Computed values

BaBi₅ (Immm), (100) surface, 7.6 Å slab by HSE06 (remark: doubtful: it includes the strain energy of another functional's geometry) -> specific surface energy 0.4 J m-2
Hf₂ZrCo₃ (P4/mmm), (110) surface, 6.6 Å slab by r²SCAN (remark: doubtful) -> specific surface energy 2.2 J m-2
NiGeO3 (R-3), (11-20) surface, 7.4 Å film by r²SCAN -> specific surface energy 1.6 J m-2
Au₂GeBi₂ (P1̄), (010) surface, 18.0 Å slab by LDA (remark: doubtful: it includes the strain energy of another functional's geometry) -> specific surface energy 0.8 J m-2
LiZrPtGa (F4̄3m), (110) surface, 8.9 Å slab by r²SCAN -> specific surface energy 1.7 J m-2
Sc₂AgGa (P4/mmm), (110) surface, 11.7 Å slab by HSE06 (remark: doubtful: it includes the strain energy of another functional's geometry) -> specific surface energy 1.3 J m-2
NbCoAl (Pnma), (001) surface, 10.9 Å slab by PET-OMat-S (machine-learned potential) -> specific surface energy 2.0 J m-2
HgP₂ (Pna2₁), (100) surface, 19.6 Å slab by SevenNet-l3i5 (machine-learned potential) -> specific surface energy 0.2 J m-2
Sr₂CdPAs (Cmc2₁), (100) surface, 8.7 Å slab by HISS+SOC (remark: doubtful: it includes the strain energy of another functional's geometry) -> specific surface energy 0.9 J m-2
Rh (R-3m), (0001) surface, 13.1 Å film by MEAM (force field) -> specific surface energy 2.5 J m-2
Ca₄AuSnN₂ (Amm2), (010) surface, 3.5 Å slab by PBEsol (remark: doubtful: the cells may differ in a second way, such as a distortion that only some of them made, so their differences needn't come from the stated change) -> specific surface energy 0.9 J m-2
K₂IrO₄ (C2/m), (001) surface, 11.6 Å slab by r2SCAN+D3(BJ) (remark: doubtful: it includes the strain energy of another functional's geometry) -> specific surface energy 0.6 J m-2
SrIrCuZn (R3m), (112̄0) surface, 4.3 Å slab by optB88-vdW (remark: doubtful: it includes the strain energy of another functional's geometry) -> specific surface energy 1.1 J m-2
PtCu₃Zn (C2/m), (100) surface, 8.2 Å slab by vdW-DF-C09 -> specific surface energy 2.2 J m-2
TiNb₂Si₆ (C222), (001) surface, 13.1 Å slab by r2SCAN+SOC -> specific surface energy 2.4 J m-2
MgTaRu2 (Fm-3m), (110) surface, 4.4 Å film by r²SCAN -> specific surface energy 2.3 J m-2